First-principles data

Within r2SCAN on r2SCAN+rVV10 geometries, one HCl molecule in amorphous GeSe2 (at one cell's bottleneck, centred 1.69 Å from the nearest atom of the undisturbed glass, closest contact H to Se 2.20 Å) (remark: not checked against measurements; a learned potential made the glass; the gas only turns or shifts at the saddle; the barrier is only a lower bound for its path; a lower path may be missing; the top is approximate, as no saddle converged) is found to have an energy barrier for permeation from the gas phase to the highest saddle point on the most favourable path through the glass of 1.01 eV.
One triplet O2 molecule in amorphous phase of Ga₂O₃ (at the bottleneck of one simulation cell, centered 1.44 Å from the nearest atom of the unperturbed glass, shortest guest–host contact O···Ga 2.16 Å) was studied in r2SCAN+rVV10 (remark: not checked against measurements; a learned potential made the glass; bonds of the glass change; the search can miss sites where the gas takes an electron or reacts; the gas only turns or shifts at the saddle; the gas is partly an ion, which semilocal DFT favours; some of the gas's spin passes to the glass; the barrier is only a lower bound for its path; a lower path may be missing), where its energy barrier for permeation from the gas phase to the highest saddle point on the most favourable path through the glass equals 3.49 eV, its activation energy for diffusion, from the most stable site to the top of the easiest path through the glass equals 3.55 eV and its ZPE correction to the permeation barrier equals 0.05 eV.
One He atom in amorphous Hf2Si2O5N2 (at one cell's bottleneck, in a ring of 2 Hf, 6 Si, 1 N and 7 O atoms, centred 1.97 Å from the nearest atom of the undisturbed glass, closest contact He to O 2.19 Å) was studied in PBE0-D3(BJ) on r2SCAN+rVV10 geometries (remark: not checked against measurements; a learned potential made the glass), where its energy barrier for permeation from the gas phase to the highest saddle point on the most favourable path through the glass equals 0.59 eV and its activation energy for diffusion, from the most stable site to the top of the easiest path through the glass equals 0.62 eV.
One Kr atom in amorphous La2Si2O7 (at one cell's bottleneck, in a ring of 5 La and 5 O atoms, centred 1.63 Å from the nearest atom of the undisturbed glass, closest contact Kr to O 2.67 Å) was studied in r2SCAN+rVV10 (remark: not checked against measurements; a learned potential made the glass; bonds of the glass change; a lower path may be missing; the top is approximate, as no saddle converged), where its energy barrier for permeation from the gas phase to the highest saddle point on the most favourable path through the glass equals 3.37 eV, its activation energy for diffusion, from the most stable site to the top of the easiest path through the glass equals 3.41 eV and its ZPE correction to the permeation barrier equals 0.02 eV.
One He atom in a-SiOₓ (x = 1.75, Si₄₀O₇₀ model) (at one cell's bottleneck, in a ring of 8 Si and 8 O atoms, centred 2.39 Å from the nearest atom of the undisturbed glass, closest contact He to O 2.48 Å) was studied in r2SCAN+rVV10 (remark: not checked against measurements; the glass is a bond-switching model), where its energy barrier for permeation from the gas phase to the highest saddle point on the most favourable path through the glass equals 0.07 eV, its activation energy for diffusion, from the most stable site to the top of the easiest path through the glass equals 0.12 eV and its ZPE correction to the permeation barrier equals 0.03 eV.
One N2 molecule in amorphous Na2Si2O5 (at one cell's bottleneck, in a ring of 2 Na, 4 Si and 6 O atoms, centred 2.23 Å from the nearest atom of the undisturbed glass, closest contact N to Na 2.44 Å) was studied in r2SCAN+rVV10 (remark: not checked against measurements; a learned potential made the glass), where its energy barrier for permeation from the gas phase to the highest saddle point on the most favourable path through the glass equals 1.23 eV, its activation energy for diffusion, from the most stable site to the top of the easiest path through the glass equals 1.56 eV and its ZPE correction to the permeation barrier equals 0.06 eV.
Within r2SCAN+rVV10, one Ar atom in a-SiOₓ (x = 1.5, Si₄₄O₆₆ model) (at one cell's bottleneck, in a ring of 6 Si and 6 O atoms, centred 1.95 Å from the nearest atom of the undisturbed glass, closest contact Ar to O 2.48 Å) (remark: not checked against measurements; the glass is a bond-switching model) is found to have an energy barrier for permeation from the gas phase to the highest saddle point on the most favourable path through the glass of 2.11 eV, an activation energy for diffusion, from the most stable site to the top of the easiest path through the glass of 2.42 eV and a ZPE correction to the permeation barrier of 0.03 eV.
One Ar atom in amorphous phase of InGaZnO₄ (at one cell's bottleneck, in a ring of 1 Ga, 2 In, 2 Zn and 5 O atoms, centred 1.79 Å from the nearest atom of the undisturbed glass, closest contact Ar to In 2.54 Å) was studied in PBE0-D3(BJ) on r2SCAN+rVV10 geometries (remark: not checked against measurements; a learned potential made the glass; bonds of the glass change; one of the path's saddles is unconfirmed, so the barrier may be too low; a lower path may be missing), where its energy barrier for permeation from the gas phase to the highest saddle point on the most favourable path through the glass equals 4.24 eV and its activation energy for diffusion, from the most stable site to the top of the easiest path through the glass equals 2.85 eV.
Within r2SCAN on r2SCAN+rVV10 geometries, one N2 molecule in amorphous As2Se3 (at one cell's bottleneck, centred 2.17 Å from the nearest atom of the undisturbed glass, closest contact N to As 2.96 Å) (remark: not checked against measurements; a learned potential made the glass; one of the path's saddles is unconfirmed, so the barrier may be too low; a lower path may be missing; the top is approximate, as no saddle converged) is found to have an energy barrier for permeation from the gas phase to the highest saddle point on the most favourable path through the glass of 1.22 eV and an activation energy for diffusion, from the most stable site to the top of the easiest path through the glass of 1.02 eV.
One N2 molecule in amorphous phase of Nb₂O₅ was studied in rev-vdW-DF2 on r2SCAN+rVV10 geometries (remark: not checked against measurements; a learned potential made the glass; in some cells a lower path may be missing), where its overall permeation barrier along the optimal minimum-energy path (MEP) through the glass, referenced to the isolated gas species (5-cell median) equals 2.03 eV.
One NH3 molecule in amorphous phase of GeO₂ was studied in rev-vdW-DF2 on r2SCAN+rVV10 geometries (remark: not checked against measurements; a learned potential made the glass; in some cells a lower path may be missing, or one of the path's saddles is unconfirmed, so the barrier may be too low), where its overall permeation barrier along the optimal minimum-energy path (MEP) through the glass, referenced to the isolated gas species (5-cell median) equals 0.14 eV and its median percolation barrier for diffusion through 5 glass cells, each measured from its deepest site equals 1.42 eV.
One H2 molecule in amorphous phase of Sc₂O₃ (at one cell's bottleneck, in a ring of 4 Sc and 4 O atoms, centred 1.71 Å from the nearest atom of the undisturbed glass, closest contact H to O 1.76 Å) was studied in r2SCAN+rVV10 (remark: not checked against measurements; a learned potential made the glass; for the intact gas, which may also react with the glass), where its energy barrier for permeation from the gas phase to the highest saddle point on the most favourable path through the glass equals 1.80 eV, its activation energy for diffusion, from the most stable site to the top of the easiest path through the glass equals 1.32 eV and its ZPE correction to the permeation barrier equals 0.22 eV.
Within r2SCAN+rVV10, one H2 molecule in amorphous phase of HfAl₂O₅ (at one cell's bottleneck, in a ring of 3 Al, 2 Hf and 5 O atoms, centred 1.59 Å from the nearest atom of the undisturbed glass, closest contact H to O 1.93 Å) (remark: not checked against measurements; a learned potential made the glass; bonds of the glass change; for the intact gas, which may also react with the glass) is found to have an energy barrier for permeation from the gas phase to the highest saddle point on the most favourable path through the glass of 1.90 eV, an activation energy for diffusion, from the most stable site to the top of the easiest path through the glass of 1.56 eV and a ZPE correction to the permeation barrier of 0.19 eV.
Within PBE0-D3(BJ) on r2SCAN+rVV10 geometries, one H2O molecule in amorphous phase of ZrSiO₄ (at one cell's bottleneck, in a ring of 4 Zr, 3 Si and 7 O atoms, centred 2.29 Å from the nearest atom of the undisturbed glass, closest contact H to O 1.90 Å) (remark: not checked against measurements; a learned potential made the glass; for the intact gas, which may also react with the glass) is found to have an energy barrier for permeation from the gas phase to the highest saddle point on the most favourable path through the glass of -0.15 eV and an activation energy for diffusion, from the most stable site to the top of the easiest path through the glass of 1.09 eV.
Within r2SCAN+rVV10, one He atom in amorphous phase of MgSiO₃ (at one cell's bottleneck, in a ring of 3 Mg, 3 Si and 6 O atoms, centred 1.73 Å from the nearest atom of the undisturbed glass, closest contact He to Mg 1.93 Å) (remark: not checked against measurements; a learned potential made the glass) is found to have an energy barrier for permeation from the gas phase to the highest saddle point on the most favourable path through the glass of 1.12 eV, an activation energy for diffusion, from the most stable site to the top of the easiest path through the glass of 1.15 eV and a ZPE correction to the permeation barrier of 0.08 eV.
Within r2SCAN on r2SCAN+rVV10 geometries, one CO molecule in amorphous phase of TiSi₂O₆ (at one cell's bottleneck, in a ring of 2 Ti, 4 Si and 6 O atoms, centred 1.91 Å from the nearest atom of the undisturbed glass, closest contact O to O 2.55 Å) (remark: not checked against measurements; a learned potential made the glass) is found to have an energy barrier for permeation from the gas phase to the highest saddle point on the most favourable path through the glass of 1.21 eV.